First-principles data

[transition-state theory on optB88-vdW//r2SCAN+rVV10] amorphous SiO₂ with 4.1 OH per 100 Å² of surface, reaction O-H* + Hf(NMe2)4 → O-Hf(NMe2)3* + HNMe2 (Hf(NMe2)4 = tetrakis(dimethylamido)hafnium) at a full inhibitor layer of acetic acid (bound by AcOH + OH* → C2H3O2* + H2O; 3.4 per nm²), 1.45 nm² supercell, gas pressure 10 Pa (remark: not checked against measurements; from a constrained structure, not a true saddle; one patch of a glass that a learned potential made; the slab has a lower form; with estimated vibrations): log10(r_net / s⁻¹) per site at 150 °C, competing reactions neglected = -4.8, log10(r_net / s⁻¹) per site at 250 °C, competing reactions neglected = -4.9, log10(r_net / s⁻¹) per site at 350 °C, competing reactions neglected = -5.0